Simulation summary

Task: estimate the PBEsol result for rhombohedral MgZn6S6Se (R3m) ((0001) plane strained biaxially by +1%).
Answer: calculated band gap 1.6 eV

Task: estimate the HISS result for orthorhombic Ti3ZrC3 (Cmcm).
Answer: calculated band gap 0.0 eV